DFT results

| compound | case | functional | remark | result |
|---|---|---|---|---|
| Si3N4 on polar Al0.25Ga0.75N surfaces | N vacancy (charge -1; 2.3 Å into the amorphous Si3N4 from the interface at the N face (000-1) of Al0.25Ga0.75N; nearest its centre are H at 1.2 Å, N at 1.8 Å and Si at 2.0 Å) in a stack | PBEsol on HSE06 geometries | atoms' shifts narrowly missed their lab check; one small model of the interface; includes a wider rearrangement of the stack; a bond of the stack has broken; a lower structure may be missing | defect-induced initial-state N 1s binding-energy shift for one atom 2.6 Å from the defect center (higher-valued of 2 site types at that distance) -0.01 eV; defect-induced ΔE_B(N 1s) (initial state, one atom 2.7 Å from the defect center, lower of 2 distinct values there) -0.83 eV; defect-induced Si 2p BE shift in the initial-state approximation (one atom, 3.5 Å from the defect center) -0.60 eV |
| pseudomorphic Al0.25Ga0.75N on GaN(0001) | N vacancy (charge +3; 3.6 Å into the GaN from the interface at the N face (000-1) of GaN; nearest its centre are Ga at 2.4 Å, Ga at 2.4 Å and Ga at 2.4 Å) in a stack | PBEsol on HSE06 geometries | atoms' shifts narrowly missed their lab check; one small model of the interface; the alloy is an ordered stand-in | defect-induced N 1s BE shift in the initial-state approximation (one atom, 3.3 Å from the defect center) 1.18 eV |
| SiO2 layer on the (1-100) surface of GaN | N vacancy (charge -1; 3.4 Å into the GaN from the interface; nearest its centre are Ga at 1.8 Å, Ga at 1.9 Å and Ga at 1.9 Å) in a stack | PBEsol on HSE06 geometries | atoms' shifts narrowly missed their lab check; one small model of the interface | initial-state ΔBE(N 1s) due to the defect (avg. of 3 atoms, lower ΔBE of 2 site types 3.3 Å from defect center) -0.67 eV; defect-induced initial-state N 1s binding-energy shift averaged over 2 atoms 3.3 Å from the defect center (higher-valued of 2 site types at that distance) -0.55 eV; initial-state contribution to the defect-induced N 1s binding-energy shift ΔE_B, averaged over 2 atoms at a distance of 3.4 Å from the defect center -0.60 eV |